Calculated properties

Y₂Pt₃AlGe₄ [P4̄m2, no. 115], indium-on-germanium substitution (site 3 of 3), 1 in 16 by r²SCAN (remark: doubtful) -> N(E) within ~0.4 eV of EF 0.297 states/eV per atom
Sr₂CuGa [R3m, no. 160] by PBEsol -> N(E) within ~0.4 eV of EF 0.815 states/eV per atom
HfZrNbVN₄ [P1, no. 1] by r²SCAN -> N(E) within ~0.4 eV of EF 0.248 states/eV per atom, E_mix (ref. Hf₂NbVN₄ and Zr₂NbVN₄, both Cm) -0.101 meV per atom
B2 MnPd [Pm3̄m, no. 221] by AM05 (remark: not the ground state) -> N(E) within ~0.4 eV of EF 0.579 states/eV per atom, spin polarization near the Fermi level -47.13 %, largest local spin magnetic moment μ_spin 3.910 μB [experimental value: MnPd (CuAuI type, P4/mmm): ordered moment 4.4 μB (for Mn, 298 K, neutron diffraction)]
Mo2Re2S7Se [Pm], neutral Se interstitial, 24-atom cell by BEEF-vdW (remark: doubtful: the cells may differ in a second way, such as a distortion that only some of them made, so their differences needn't come from the stated change) -> N(E) within ~0.4 eV of EF 0.363 states/eV per atom
Ca2Ir3Si [R-3m], Ni substituting for Si, 1 in 4 by r2SCAN+SOC -> N(E) within ~0.4 eV of EF 0.679 states/eV per atom
La6InGe2 [P-62m] by mBEEF -> N(E) within ~0.4 eV of EF 0.991 states/eV per atom
Ca₄MgAg₅ [P4/mmm, no. 123], scandium-on-calcium substitution (8-fold site), 1 in 16 by r²SCAN -> N(E) within ~0.4 eV of EF 0.561 states/eV per atom
hexagonal close-packed aluminium by LAK -> N(E) within ~0.4 eV of EF 0.374 states/eV per atom
Ca4Zn2Al [R-3m] by mTASK -> N(E) within ~0.4 eV of EF 0.547 states/eV per atom
Co₃NiAl₄ [P4/mmm, no. 123], copper-on-cobalt substitution (site 2 of 2), 1 in 12 by PBEsol -> N(E) within ~0.4 eV of EF 0.514 states/eV per atom, spin polarization near the Fermi level 0.74 %, largest local spin magnetic moment μ_spin 0.173 μB
BaAuIn₂Si [I4mm, no. 107], neutral barium vacancy, 25-atom cell by r²SCAN -> N(E) within ~0.4 eV of EF 0.366 states/eV per atom
ScPd₉Ag₂ [P4/mmm, no. 123], neutral silver antisite on the palladium site (site 1 of 4), 24-atom cell by r²SCAN -> N(E) within ~0.4 eV of EF 0.721 states/eV per atom
Au2Ga2Sb [P63/mmc] by WC -> N(E) within ~0.4 eV of EF 0.359 states/eV per atom
CaScZn₄ [F4̄3m, no. 216], zirconium-on-scandium substitution, 1 in 4 by r2SCAN+D3(BJ)+SOC -> N(E) within ~0.4 eV of EF 0.494 states/eV per atom
TiFe₃C [Pm3̄m, no. 221], neutral carbon vacancy, 35-atom cell by r²SCAN -> N(E) within ~0.4 eV of EF 0.607 states/eV per atom